hexagonal ruthenium metal (P63/mmc, #194), pulled along [2-1-10] under a steady isostatic pressure of 4 GPa, otherwise free to deform, stress and strain zeroed after pressurization | r²SCAN | enthalpy per atom at 1% tensile strain relative to zero strain 2.1 meV atom⁻¹ | enthalpy per atom at 2.5% tensile strain relative to zero strain 12.6 meV atom⁻¹ | enthalpy per atom at 5% tensile strain relative to zero strain 46.8 meV atom⁻¹ | enthalpy per atom at 7.5% tensile strain relative to zero strain 96.6 meV atom⁻¹ | enthalpy per atom at 10% tensile strain relative to zero strain 156.0 meV atom⁻¹ | enthalpy per atom at 12.5% tensile strain relative to zero strain 219.1 meV atom⁻¹
WSi2 (I4/mmm), C11b structure, under a constant hydrostatic tension of 2 GPa, in tension along [100], other stresses relaxed, stress and strain counted from the hydrostatic state | r²SCAN | enthalpy per atom at 1% tensile strain relative to zero strain 1.7 meV atom⁻¹ | enthalpy per atom at 2.5% tensile strain relative to zero strain 10.3 meV atom⁻¹ | enthalpy per atom at 5% tensile strain relative to zero strain 39.1 meV atom⁻¹ | enthalpy per atom at 7.5% tensile strain relative to zero strain 83.4 meV atom⁻¹ | enthalpy per atom at 10% tensile strain relative to zero strain 140.8 meV atom⁻¹ | enthalpy per atom at 12.5% tensile strain relative to zero strain 209.3 meV atom⁻¹
cubic indium(III) phosphide (F-43m, #216), pulled along [100] under a steady isostatic pressure of 4 GPa, otherwise free to deform, stress and strain zeroed after pressurization | r²SCAN (remark: past the first instability in r2SCAN) | enthalpy per atom at 27.5% tensile strain relative to zero strain 404.4 meV atom⁻¹ | enthalpy per atom at 30% tensile strain relative to zero strain 475.8 meV atom⁻¹ | enthalpy per atom at 32.5% tensile strain relative to zero strain 548.4 meV atom⁻¹ | enthalpy per atom at 35% tensile strain relative to zero strain 620.2 meV atom⁻¹ | enthalpy per atom at 37.5% tensile strain relative to zero strain 687.1 meV atom⁻¹
cubic aluminum (Fm-3m, #225), uniaxial tension along [111] superimposed on a constant hydrostatic tensile stress of 2 GPa, other stress components relaxed, stress and strain relative to the hydrostatic state | r²SCAN | enthalpy per atom at 1% tensile strain relative to zero strain 0.6 meV atom⁻¹ | enthalpy per atom at 2.5% tensile strain relative to zero strain 3.3 meV atom⁻¹ | enthalpy per atom at 5% tensile strain relative to zero strain 12.1 meV atom⁻¹ | enthalpy per atom at 7.5% tensile strain relative to zero strain 25.6 meV atom⁻¹ | enthalpy per atom at 10% tensile strain relative to zero strain 42.9 meV atom⁻¹ | enthalpy per atom at 12.5% tensile strain relative to zero strain 63.0 meV atom⁻¹